First-principles data

We ran r²SCAN on the Zr_Si–As_Si complex in low quartz (SiO₂) (in the q = +1 charge state) (remark: such values missed their lab check) and found that its defect-induced change in the 1s binding energy of one oxygen atom 0.7 Å from the center of the defect (initial-state model, relative to the perfect crystal) is 2.05 eV, its defect-induced change in the 1s binding energy of one oxygen atom 2.3 Å from the center of the defect (initial-state model, relative to the perfect crystal) is 2.38 eV, its defect-induced change in the 1s binding energy of one oxygen atom 2.6 Å from the center of the defect (initial-state model, relative to the perfect crystal) is 0.55 eV, its defect-induced change in the 1s binding energy of one oxygen atom 2.8 Å from the center of the defect (initial-state model, relative to the perfect crystal) is 2.43 eV, its defect-induced change in the 1s binding energy of one oxygen atom 2.9 Å from the center of the defect (initial-state model, relative to the perfect crystal) is 0.50 eV and its oxygen 1s initial-state core-level shift (CLS) in binding energy with respect to the pristine crystal, for the one atom with the lower value among 2 inequivalent types 3.0 Å from the center of the defect is 1.16 eV.